First-principles data

Task: estimate the r2SCAN result for NaCl-type HfC.
Answer: DOS near EF (about ±0.2 eV) 0.129 states/eV per atom

Task: estimate the PBEsol result for ZrAl [P4/mmm, #123] (+1.6% strain applied along the [001] axis).
Answer: DOS near EF (about ±0.2 eV) 0.754 states/eV per atom, average Fermi velocity 4.906 10⁵ m/s, strain energy per atom 1.432 meV atom⁻¹ and uniaxial stress (+ tensile, − compressive) 1.532 GPa

Q: What does revPBE+D3(BJ) give for β-AgMgSb?
A: The DOS near EF (about ±0.2 eV) is 0.293 states/eV per atom.

Q: What does PBE give for WRh3 [P6_3/mmc, #194] (-1% biaxial strain parallel to (0001))?
A: The DOS near EF (about ±0.2 eV) is 0.781 states/eV per atom, the strain energy per atom is 5.178 meV atom⁻¹ and the half-trace of the in-plane stress tensor (compression negative) is -5.687 GPa.